Calculated properties

crystal	system	method	final-state (FS) bond length of the new Hf–Si bond [angstrom]	final-state (FS) bond length of the new Cl–Si bond [angstrom]
Si(100)-(2×1) with H-Si-Si-H surface dimers (one H per dimer atom)	reaction HfCpCl3 → Hf(C5H5)Cl2* + Cl* (opening one of the surface's Si-Si bonds; HfCpCl3 = trichloro(cyclopentadienyl)hafnium), 1.18 nm² surface unit cell	r2SCAN+rVV10	2.62	2.07